First-principles data

Mn2RuC6N6 (P-31m) by HSE12s => calculated band gap 4.74 eV
PtNi2Ge4 (R-3m), +1.2% biaxial strain in the (0001) plane by HSE => calculated band gap 0.00 eV